Computed values

Hg4BrF in I4mm | HSE06 hybrid DFT | calculated energy band gap: 0.79 eV